First-principles data

An O atom (bonded to 1 In and 3 Zn; 3.38 Å from the defect) at interstitial H (charge +1; as a hydroxyl; nearest metals Zn at 2.4 Å, Zn at 2.4 Å, Zn at 2.5 Å, In at 2.7 Å and Zn at 2.7 Å) in amorphous In-Zn mixed oxide with a molar In-to-Zn ratio of 1:5 was studied in DFT (r2SCAN) (remark: not checked against measurements; a learned potential made the glass; without the cell's charged background, about 0.2 eV higher per unit of positive charge; with the core hole its sign may differ), where its initial-state O 1s binding-energy shift (relative to its element's mean in the defect-free film) equals -0.21 eV and its initial-state O 1s binding-energy shift (relative to the same atom without the defect) equals 0.06 eV.